bare α-quartz SiO2(0001), closed by siloxane bridges, reaction SiH2(NEt2)2 → SiH2(NEt2)* + NEt2* (dissociative adsorption), 1.44 nm² cell by HSE06-D3(BJ)//r2SCAN+rVV10 (remark: r2SCAN+rVV10 missed its lab check on barriers; may be largely strain; the saddle may be that of another motion) -> forward barrier from the adsorbed state 3.75 eV, ΔE_TS (vs. separated reactants) 3.04 eV, overall reaction barrier, taken as the largest uphill energy difference from any earlier to any later state 3.75 eV
adsorbate-free monoclinic HfO₂(1̄11), band of the antisymmetric Hf-O stretch of O bonded to four Hf (mixed with the antisymmetric Hf-O stretch of O bonded to three Hf; one mode per cell) at the reacting site after the step HfCl4 → HfCl3* + Cl*, supercell cross-section 1.3 nm² by rev-vdW-DF2 (remark: not checked against measurements; the product may have lower forms; less sure, as it couples to atoms that were held) -> IR intensity per cell with the field normal to the surface 0.7 km/mol
amorphous Ga-Zn oxide (Ga:Zn = 1:1), O atom (bonded to 1 Ga and 2 Zn; 2.72 Å from the defect) at interstitial H (charge -1; as H on metal; nearest metals Zn at 1.7 Å, Zn at 1.7 Å, Ga at 3.1 Å, Ga at 3.2 Å and Ga at 3.4 Å) by LAK on r2SCAN geometries (remark: such values missed their lab check; a learned potential made the glass; usually not the lowest form at this charge) -> ¹⁷O QCC (C_Q) 4.26 MHz
MgZn7Se8 (F-43m), interstitial As, an ordered alloy by DFT-HSE06 -> nearest-neighbour As–Zn distance, charge state +1 2.33 Å, nearest-neighbour As–Se distance, charge state 0 2.31 Å, nearest-neighbour As–Se distance, charge state -1 2.35 Å
clean Co(0001) surface, Si atom (bonded to 3 H and N, and to 3 Co of the surface; one of 2 alike) of intact adsorbed trisilylamine, adsorption density 1.19 nm⁻² by r2SCAN ΔSCF on r2SCAN+rVV10 geometries (remark: its lab check passed, but had no case like this; at best metastable, as a reacted form is lower) -> Si 2p3/2 BE (vs. E_F, one-point calibration to experiment) 100.46 eV
OH/4H-SiC(0001) (1 ML, Si on-top sites), band of the Si-O stretch of OH bonded to Si (the higher in wavenumber of 2 such; one mode per cell), supercell cross-section 1.0 nm² by r2SCAN+rVV10 (remark: an idealized termination) -> harmonic normal-mode frequency 948 cm⁻¹, ω_harm (D in place of H) 945 cm⁻¹
amorphous In-Ga-Zn oxide (In:Ga:Zn = 5:1:6), O atom (bonded to 1 Ga and 2 Zn; 3.33 Å from the defect) at interstitial H (charge +1; as a hydroxyl; nearest metals In at 2.5 Å, In at 2.6 Å, In at 2.7 Å, Ga at 2.7 Å and Zn at 3.0 Å) by DFT-r2SCAN (remark: such values missed their lab check; a learned potential made the glass) -> ¹⁷O QCC (C_Q) 5.35 MHz, quadrupolar asymmetry parameter η_Q 0.34
diamond-cubic germanium, C_Ge–N_Ge complex, at the measured lattice, charge 0, spin 1/2, about C3v symmetry, nucleus: Ge with 4 Ge at 2.45 Å, 7.51 Å from the atom with the most spin, mean of 3 alike by DFT-HSE06 -> spin density integrated over the atom's Voronoi cell 0.006 electrons, PAW-sphere p spin population of the atom 0.003 electrons
elementary step SiH₃CH₃* → SiH₂CH₃* + H* on NiSi(111) (Ni/Si termination) precovered with 1.9 cyclopentadienyl (Cp) per nm², cell cross-section 1.54 nm^2 by rev-vdW-DF2 (remark: this method missed its lab check on clean surfaces' barriers) -> reverse activation barrier from the separately adsorbed products 1.42 eV
near-interface Si dangling bond (two C and one O back-bonds) at SiO₂/3C-SiC(001), 0.8 Å into the 3C-SiC from interface 1, total charge 0, reaction: Si• + H2O → Si-OH + H by LC-ωPBE (remark: one path at one site in one model; the bonds that change differ from those named; a higher saddle may be missing; the products have a lower arrangement; not checked against measurements) -> barrier height for the reverse reaction 1.01 eV
α-AlF₃ (112̄0), ligand transfer F* + TiCl4 → Cl* + TiFCl3, which hands Cl to a top Al atom (originally bonded to 5 F), 1.39 nm^2 surface supercell by r2SCAN+rVV10 (remark: not checked against measurements) -> most strongly bound state energy found, relative to the isolated reactants -1.84 eV, ΔE (most strongly bound state found → separated products) 1.90 eV
ZnO (P63mc), wurtzite structure, in biaxial tension in (10-10), equal strains in the plane, free along its normal by DFT-r2SCAN (remark: on a k-mesh that may miss the band edges) -> calculated band gap at 0% biaxial strain 1.23 eV, calculated band gap at 0.8% biaxial strain 1.19 eV, calculated band gap at 2% biaxial strain 1.13 eV, calculated band gap at 4% biaxial strain 1.03 eV, calculated band gap at 6% biaxial strain 0.93 eV, calculated band gap at 8% biaxial strain 0.82 eV
gaseous GeH2(NMe3), name: dihydrido(trimethylamine)germanium by binary-encounter-Bethe (BEB) theory on Hartree-Fock orbitals with an ωB97M-V threshold (remark: this method missed its lab check) -> peak total electron-impact ionisation cross-section 15.2 Å²
TaI₅ adsorbed on the Al-terminated (110) face of Al₃Ta after preadsorption of 3.6 CH₃CH(CH₂)CH₃ species per nm², cell cross-section 1.4 nm^2 by optB88-vdW//rev-vdW-DF2 (remark: the same calculation in rev-vdW-DF2 missed its lab check on clean surfaces; the layer rearranges into a higher form than its reference, and a lower one may exist; an adsorbed state may be short-lived; it binds differently on the clean surface) -> adsorption energy penalty vs. the clean surface (positive = weaker binding) 1.79 eV
fluorinated (1̄11)-oriented slab of monoclinic ZrO₂ with 18.0 × 10¹⁴ fluorine atoms per cm², reaction Zr* + 4 F* + SiCl4(g) → Zr vacancy + ZrF3Cl(g) + SiFCl3(g) at a top Zr atom (originally bonded to 6 F; already out on the surface, 6.4 Å from its lattice site), for a reconstructed variant of the surface, lateral cell area 1.33 nm² by RPBE//r2SCAN+rVV10 (remark: r2SCAN+rVV10 missed its lab check on which materials etch; the surface has many rebuilt forms, and lower ones may exist; the surface is metastable, as it has a lower form) -> net reaction energy per atom removed 0.67 eV
monoclinic gallium(III) oxide, Na_Ga defect, Ga site type: 6 × O at mean 2.00 Å, spin polarization 0 μB at q = 0 and 1 μB at q = -1 by DFT-HSE06 -> acceptor ionization energy (0/−) 1.36 eV, transition level ε(0/−) measured down from the CBM 2.85 eV